PET-OMAD-S (machine-learned potential) predicts that magnesium germanium nitride (R-3m, rhombohedral) (-0.5% [11-20] uniaxial strain) has a volume of 9.4 Å³ per atom.
HSE06 predicts that MgNiO2 (I41/amd, tetragonal) ((001) plane strained biaxially by -1%) (remark: not the ground state) has a volume of 9.1 Å³ per atom.